Computed values

Crystal & Space group & System & Method & Result \\
\hline
ordered Ta₀.₅Nb₀.₅WRu₂Co₄ & No. 107 & - & SevenNet-0 (machine-learned potential) & ΔEf -0.11 eV/atom \\
PdS₆Ta₂ & No. 12 & substitutional zirconium on the tantalum site, 1-in-6 replacement & r2SCAN+SOC & density of electronic states g(E) within roughly 0.4 eV on either side of the Fermi level 0.204 states/eV per atom \\
AuInSc(10-10) surface & No. 194 & t_film = 12.4 Å & r2SCAN+SOC & density of electronic states g(E) within roughly 0.2 eV on either side of the Fermi level 0.588 states/eV per atom \\
Al₆CuNi₄Pt & No. 99 & neutral aluminum vacancy (next to 6 Al, 2 Cu and 6 Ni), 24-atom supercell & DFT (PBEsol) & density of electronic states g(E) within roughly 0.4 eV on either side of the Fermi level 0.439 states/eV per atom \\
IrLaSb(10-10) surface & No. 189 & t_film = 6.5 Å & hybrid DFT (HSE06) & density of electronic states g(E) within roughly 0.2 eV on either side of the Fermi level 0.516 states/eV per atom \\
Ba4Mg5Y & P4/mmm & (110) surface, 11.6 Å film & PET-OMat-S (machine-learned potential) & specific surface energy 0.34 J m-2 \\
Ir₂Y₅ & - & thin film exposing the (001) face, ~7 Å thick, outermost Ir replaced by Cu & hybrid DFT (HSE06) & density of electronic states g(E) within roughly 0.2 eV on either side of the Fermi level 0.920 states/eV per atom \\
InS₆Ti₃ & No. 164 & - & DFT-LDA & density of electronic states g(E) within roughly 0.4 eV on either side of the Fermi level 0.403 states/eV per atom \\
Ge₂Mg₂O₈Sn & No. 12 & - & HSE12s & conduction-band effective mass 0.34 m₀ \\
ordered Hf₀.₅Zr₀.₅SnS₄ & - & thin film exposing the (100) face, thickness: approx. 12 Å & HISS & computed energy band gap 1.68 eV \\
hexagonal iron germanide(10-11) surface & - & t_film = 4.8 Å & DFT (PBEsol) & specific surface energy 1.72 J m-2 \\
Sr2MgCu3As4 & P-4m2 & P substituting for As (site 2 of 3), 1 in 16 & vdW-DF-cx & density of electronic states g(E) within roughly 0.4 eV on either side of the Fermi level 0.178 states/eV per atom \\